Simulation summary

gallium nitride GaN, nearest-neighbor P_N–F_i pair, charge +3, C1 symmetry, local vibrational mode: the 5th highest of 5, in a phonon gap | r2SCAN (remark: the structure may be metastable in r2SCAN) | proportion of the vibrational mode's kinetic energy localised on the phosphorus of the defect 0.30 | squared amplitude of the normalized mass-weighted eigenvector on a Ga atom 2.46 Å from the defect P 0.19 | proportion of the vibrational mode's kinetic energy localised on the fluorine of the defect 0.15 | fractional contribution to the kinetic energy of the mode from one nitrogen atom located 1.71 Å from the defect phosphorus 0.09 | squared amplitude of the normalized mass-weighted eigenvector on a Ga atom 1.93 Å from the defect F 0.06 | fractional contribution to the kinetic energy of the mode from one nitrogen atom located 1.78 Å from the defect phosphorus 0.02
aqueous etch step in which water, assisted by H3PO4, cleaves the Si-Si bond of the Si cluster model SiH(SiH3)F-SiH3, 3 additional explicit H₂O, etchant at 1 mol L⁻¹, associative reaction path | LC-ωPBE-D3(BJ)/SMD//B3LYP-D4 (remark: this method missed its lab check; the change with temperature is unreliable) | log10 of the Eyring rate constant per bond (s⁻¹) at 80 °C and 1 M etchant -5.9 | log10 of the Eyring rate constant per bond (s⁻¹) at 160 °C and 1 M etchant -4.2